We ran r2SCAN+D4 with independent particles and HSE06's gap on GaTeCl (Pnnm) and found that its polarization anisotropy of the absorption onset is 0.21 eV.
When NbOI3 (niobium(V) oxytriiodide) (C2, monoclinic) is calculated with HSE06, the computed bandgap is 1.4 eV.
When SrRhSn2 (Cmcm, orthorhombic) is calculated with r²SCAN, the solar-weighted absorptance of a planar surface is 47 %, the Q_LSP (−ε′/ε″) at 633 nm is 0.00, the reflectivity at 633 nm is 41 % and the luminous transmittance in daylight (10 nm film) is 40 %.
Experimentally, ThRh3 (Pm-3m) has a formation enthalpy of -321.7 kJ/mol (cubic, 298 K). When L12 ThRh3 is calculated with r²SCAN, the ΔE_f is -0.7 eV atom⁻¹.
When Nb3MoC4 (R-3m, rhombohedral) is calculated with r²SCAN, the ΔE_f is -0.4 eV atom⁻¹.
When Cs4Te2Se3S (P1, triclinic) is calculated with G0W0 from r2SCAN, before the exciton, the computed E_g (G0W0, no excitonic correction) is 2.18 eV.
When PrOs2Si2 (I4/mmm, tetragonal) is calculated with PBEsol, quasi-harmonic to first order, the orientationally averaged linear TEC α at room temperature (GGA-PBEsol) is 6.6 10⁻⁶/K, the PBEsol mean coefficient of linear thermal expansion (CLTE) between 300 and 1000 K is 7.1 10⁻⁶/K and the average Grüneisen parameter at room temperature (PBEsol) is 1.44.
We ran r2SCAN, of the electrons alone, at long wavelengths on RbLu2O2F3 (Cmmm, orthorhombic) and found that its index of refraction is 1.660 and its birefringence is 0.165.